We ran SevenNet-l3i5 (machine-learned potential) on Al$_4$Ga$_8$C$_3$ in C2, #5 and found that its arithmetic mean of the Voigt and Reuss shear moduli is 14.80 GPa, its modulus of elasticity (Hill average) is 40.67 GPa, its highest Γ-point phonon frequency of the simulation cell is 1672 cm^-1 and its E$_{mix}$ (ref. Ga$_4$C and Al$_4$C, both R$\bar{3}$m) is -38.28 meV per atom.
When the (111) facet of L12 Pd$_3$Fe in Pm$\bar{3}$m, #221 (t$_{film}$ = 8.8 Å) is calculated with r²SCAN, the calculated band gap is 0.00 eV. Experiment gives bulk Pd3Fe (Pm-3m) a band gap of 0 eV (a metal, no gap).
When Ga$_3$AlN$_3$As in P3m1, #156 is calculated with PBEsol, the a-axis lattice constant is 3.313 angstrom and the unit cell dimension c is 11.32 angstrom.
We ran LDA on the (110) facet of zinc-blende magnesium oxide (t$_{film}$ = 11.2 Å) and found that its electron affinity is 2.87 eV. In the lab, MgO (Fm-3m) shows an electron affinity of 1 eV.
When the (100) facet of monoclinic AlGaO$_3$ (t$_{film}$ = 5.9 Å) is calculated with PBE, the E$_{vac}$ − E$_{VBM}$ is 6.83 eV.
We ran PBEsol on Mn$_9$Cu$_3$CN$_2$ in P$\bar{3}$m1, #164 and found that its cell volume per atom is 10.5 Å³ per atom.
When the (10$\bar{1}$0) facet of LiC$_6$ in P6/mmm, #191 (t$_{film}$ = 11.2 Å) is calculated with r²SCAN, the work function φ is 5.70 eV.
When a neutral aluminum antisite on the rhodium site in RhAl$_3$ in Pm$\bar{3}$m, #221 (32-atom supercell, Rh-rich conditions) is calculated with LAK (remark: doubtful: it includes the strain energy of another functional's geometry), the E$_{form}$ is 3.29 eV.
We ran PBE+D3(BJ) on an atomically thin sheet of NbWSe$_4$ in Cm, #8 (2 monolayers) and found that its average nearest-neighbour interatomic distance is 2.546 angstrom, its vertical height h between the lowest and highest atoms is 9.718 angstrom and its mean layer spacing is 6.260 angstrom.
We ran PBEsol on In$_2$Ga$_2$N$_3$As in Cm, #8 and found that its theoretical density is 6.359 g/cm^3, its average nearest-neighbour interatomic distance is 2.091 angstrom, its a-axis lattice constant is 13.14 angstrom, its length of lattice vector b is 3.426 angstrom, its unit cell dimension c is 6.311 angstrom and its lattice parameter β (conventional cell) is 116.7 °.
When the (010) facet of magnesium silicon phosphide (MgSiP$_2$) in Pna2$_1$, #33 (t$_{film}$ = 8.1 Å) is calculated with PBEsol, the electron affinity is 4.07 eV.
We ran PBE+D4 on an atomically thin sheet of gallium(II) sulfide (GaS) and found that its electron affinity is 3.92 eV.
When the (100) facet of Cu3Ti-type Cu$_3$Sn (t$_{film}$ = 4.3 Å) is calculated with PBE, the work function φ is 4.45 eV.
When the (11$\bar{2}$0) facet of Ga$_2$AsSb in P3m1, #156 (t$_{film}$ = 4.2 Å) is calculated with r²SCAN+D3(BJ)-ATM, the calculated band gap is 1.75 eV. Experimentally, bulk GaAs0.5Sb0.5 (alloy, F-43m) has a band gap of 0.81 eV.
We ran HSE06@PBE on the (10-10) surface of wurtzite AlP in P63mc (6.7 Å film) and found that its calculated direct band gap is 2.931 eV. As measured, bulk AlP (F-43m) has a smallest direct gap of 3.55 eV (300 K).
We ran LDA on the (001) surface of monoclinic HfO2 in P21/c (10.3 Å film) (remark: doubtful: it includes the strain energy of another functional's geometry) and found that its γ$_{surf}$ is 2.17 J/m².